First-principles data

## tetragonal ordered Hf0.5Ti0.5Sn2 (I422)
PBEsol results
remark: doubtful: the cell and its end members may not have kept one structure
mixing enthalpy with respect to I4/mcm HfSn2 and I4/mcm TiSn2: 8.674 meV per atom